PET-OMat-S (machine-learned potential) predicts that Sr2ZrTiO6 (I4/m) (-1.5% biaxial strain in the (110) plane) has a volume of 13 Å³ per atom. DFT-PBEsol gives a freestanding sheet of Bi2Te2Se (+0.8% in-plane biaxial strain) a mean distance to the nearest neighbour of 3.044 Å, a height between the outermost atoms of 7.144 Å, a shortest distance from Se to its first shell of neighbours of 3.078 Å and a longest distance from Se to its first shell of neighbours of 3.078 Å. optB88-vdW predicts that monoclinic Nb4W3Mo (#6) (under biaxial strain of -4.5% in the (001) plane, other dimensions fixed) has a density of states within about 0.2 eV of the Fermi level of 0.529 states/eV per atom. WC gives SiSn (F-43m) a hole mass (harmonic mean over directions) of 0.084 m_e, a shear modulus (Hill average) of 38.26 GPa, a Young's modulus (Hill average) of 95.21 GPa, an elastic constant C11 of 98.65 GPa and an elastic constant C12 of 43.75 GPa. rigid-ion Morse (force field) gives SiO2 (P6222) (+2.25% shear strain between [1-100] and [11-20]) an energy relative to the unstrained cell of 1.266 meV/atom and a shear stress of 1.298 GPa. HSE06@PBE predicts that rhombohedral NaLiTa2O6 (#146) (-3% strain applied along the [11-20] axis) has a theoretical band gap of 5.2 eV. DFT-PBE predicts that orthorhombic SnGeSi (#44) ((100) plane strained biaxially by +1.6%) has a density of states within about 0.2 eV of the Fermi level of 0.107 states/eV per atom, an energy relative to the unstrained cell of 4.932 meV/atom and a mean in-plane stress, positive in tension of 1.749 GPa. PET-OMAD-S (machine-learned potential) gives orthorhombic PdAuSn8 (#21) ((001) plane strained biaxially by -2%) an energy relative to the unstrained cell of 5.946 meV/atom and a mean in-plane stress, positive in tension of -2.043 GPa. DFT-r2SCAN predicts that ferroelectric LiNbO3 (#161) (-3% [1-100] uniaxial strain, lateral dimensions fixed) has a theoretical band gap of 4.0 eV. Measurements on unstrained LiNbO3 (R3c) find an optical gap of 3.8 eV (single crystal, onset of fundamental absorption, approximate). PET-OMat-S (machine-learned potential) predicts that tetragonal Pt6ZnSn (#123) (+1.2% strain applied along the [001] axis) has a volume of 16 Å³ per atom. PBE+D3(BJ)+U gives CaCu2O2 (I41/amd) (-1.6% uniaxial strain along [110]) a theoretical band gap of 2.2 eV. DFT-PBEsol predicts that antiperovskite Sc3BPb (remark: without LO-TO splitting) has a highest zone-center phonon of 479 cm⁻¹. HSEsol gives rhombohedral Au6CdZrSe6 (#146) (pressure: 4 GPa) a theoretical smallest direct gap of 0.725 eV. MACE-MPA-0 (machine-learned potential) gives HfVC (P3m1) an elastic constant C44 of 41.65 GPa, a Poisson's ratio (Hill average) of 0.314, a longitudinal speed of sound in a polycrystal of 4.864 km/s, a transverse speed of sound in a polycrystal of 2.531 km/s and an elastic Debye temperature of 354.3 K. DFT-PBEsol predicts that rhombohedral ScZnInO4 (#160) has an electron effective mass of 0.26 electron masses. PBE+D3 gives cubic InAlC (#216) a volume of 17 Å³ per atom. PBE+U gives monoclinic SnV4O12 (#5) a largest spin moment on one atom of 0.000 μB. DFT-PBEsol gives PtVGeSi (Pm) (-3% biaxial strain in the (001) plane) a volume of 14 Å³ per atom. DFT (LDA) predicts that rhombohedral Ag2MgC2O6 (#148) (remark: doubtful) has a hole mass (harmonic mean over directions) of 3.941 m_e. SevenNet-0 (machine-learned potential) gives HgCu7S6Te2 (P3m1) a volume of 20 Å³ per atom. SevenNet-l3i5+D3(BJ) (machine-learned potential) gives monoclinic Y6TaNbO14 (#12) ((010) plane strained biaxially by -1.5%) an energy relative to the unstrained cell of 6.068 meV/atom and a mean in-plane stress, positive in tension of -4.903 GPa. rev-vdW-DF2 gives WMo3O12 (Pm) a volume of 13 Å³ per atom. PET-OMAD-S (machine-learned potential) predicts that delafossite PdCoO2 (+2.4% strain applied along the [11-20] axis) has a volume of 10 Å³ per atom. HSE06@PBE gives trigonal Li2NbOF5 (#144) a theoretical smallest direct gap of 6.483 eV. MACE-MPA-0 (machine-learned potential) gives wurtzite GaAs a bulk modulus of 66 GPa. Experimentally, GaAs (F-43m) has a bulk modulus of 74.66 GPa (298 K, isothermal). DFT-r2SCAN predicts that monoclinic Y3Sc2BN6 (#10) has a density of 4.927 g/cm³, a mean distance to the nearest neighbour of 2.150 Å, a lattice constant a of 5.876 Å, a lattice constant b of 3.178 Å, a lattice constant c of 8.158 Å and a β of the conventional cell of 92.74 °. PET-MAD-S 1.6+D3(BJ) (machine-learned potential) gives a sheet of BiSbSe3 (+4.8% biaxial strain in its plane) (remark: without LO-TO splitting) a highest zone-center phonon of 186 cm⁻¹. DFT-PBE gives trigonal FePtSe2 (#164) a density of 9.418 g/cm³, a mean distance to the nearest neighbour of 2.623 Å, a lattice constant a of 3.912 Å, a lattice constant c of 5.439 Å and a mean distance from the Fe site to its 8 nearest neighbours of 2.637 Å. PET-MAD-S 1.6 (machine-learned potential) predicts that HfC (P63/mmc) (started as NiAs type) has an elastic Debye temperature of 434.4 K. Experiment gives HfC (Fm-3m) a Debye temperature of 549 K (calorimetric, per gram-atom of alloy, low-temperature heat capacity). rSCAN gives spinel CoCr2O4 a magnetic moment of 0.4 μB per atom. As measured, it has a saturation moment per atom of 0.0257 μB (spinel, 0 K). DFT-PBEsol predicts that Sc2InAlN4 (P2/m) has a density of 5.489 g/cm³, a mean distance to the nearest neighbour of 2.178 Å, a lattice constant a of 5.351 Å, a lattice constant b of 3.158 Å, a lattice constant c of 5.469 Å and a β of the conventional cell of 109.6 °. DFT-PBEsol predicts that cubic AuZn2 (#225) has a density of states within about 0.2 eV of the Fermi level of 0.356 states/eV per atom, a mean Fermi velocity of 11.46 10⁵ m/s, an elastic constant C11 of 93.70 GPa, an elastic constant C12 of 95.79 GPa and an elastic constant C44 of -0.71 GPa.